Simulation summary

HgGaTeI, 2D sheet
functional: WC
remark: doubtful
ionization energy: 5.55 eV

orthorhombic ordered Hg0.4Zn0.6S (space group Imm2, #44), (100)-oriented surface, 3.9-Å-thick slab
functional: r2SCAN+rVV10
ionization energy: 6.16 eV

Li2UBr6 (space group P-31c), sheet, 2 layers
functional: rVV10
remark: not the ground state
ionization energy: 5.65 eV

tetragonal KIn2ClBr2 (space group I4/mmm, #139), (110)-oriented surface, 6.4-Å-thick slab
functional: DFT-HSE06
ionization energy: 5.14 eV

monoclinic ordered Mg0.75Zn0.25O (space group Cm, #8), (010)-oriented surface, 4.9-Å-thick slab
functional: DFT-r2SCAN
ionization energy: 5.65 eV

hexagonal BiSeBr (space group P6_3mc, #186), 2D sheet, 4 monolayers
functional: r2SCAN-L
remark: doubtful
ionization energy: 6.57 eV

hexagonal AlB2N3 (space group P6_3/mcm, #193), 2D sheet, 3 monolayers
functional: rVV10
ionization energy: 5.41 eV

tetragonal K2NiF4 (space group I4/mmm, #139), (001)-oriented surface, 19.4-Å-thick slab
functional: DFT-HSE06
remark: not the ground state
ionization energy: 5.95 eV

LaTiAlGe2 (space group I-4m2), (100) surface, 4.1 Å film
functional: DFT-HSE06
remark: doubtful: this k-mesh is coarse for a metal
ionization energy: 4.44 eV

orthorhombic ordered GaP0.2Sb0.8 (space group Imm2, #44), (010)-oriented surface, 10.6-Å-thick slab
functional: DFT-r2SCAN
ionization energy: 4.73 eV

tetragonal AgZnAsO4 (space group I-4, #82), (100)-oriented surface, 12.4-Å-thick slab
functional: DFT (LDA)
ionization energy: 6.94 eV

LiCdBO3 (space group P-1), (110) surface, 13.1 Å film
functional: GAM
ionization energy: 5.07 eV

trigonal AcScTeO6 (space group P312, #149), (11-20)-oriented surface, 5.4-Å-thick slab
functional: r2SCAN+rVV10
ionization energy: 6.84 eV

Ga2BAs3 (space group I-4m2), (100) surface, 7.5 Å film
functional: HISS
ionization energy: 5.24 eV

tetragonal Li2CN2 (space group I4/mmm, #139), (100)-oriented surface, 3.7-Å-thick slab
functional: LAK
ionization energy: 5.12 eV

GaAlB2P4 (space group Cm), (010) surface, 7.0 Å film
functional: optB88-vdW
ionization energy: 5.73 eV